First-principles data

wurtzite GaN, point defect Co_{Ga}, in its lowest form at each charge by DD-r²SCAN (remark: not checked against measurements) -> V_rel (q = 0) 0.1 Å³, biaxial strain coefficient of the formation energy, (001) plane, tensile strain positive, charge state q = 0 -4 meV/%, dE_f/dε for uniaxial stress ∥ [100] (ε > 0 in tension, q = 0, min. over orientations) -6 meV/%, dE_f/dε for uniaxial stress ∥ [100] (ε > 0 in tension, q = 0, max. over orientations) 7 meV/%